Calculated properties

| Crystal | Theory | Shear modulus of elasticity [GPa] | Young's modulus (Y) [GPa] |
|---|---|---|---|
| defect chalcopyrite ZnIn$_{2}$Te$_{4}$ | r²SCAN+rVV10 | 18 | 45 |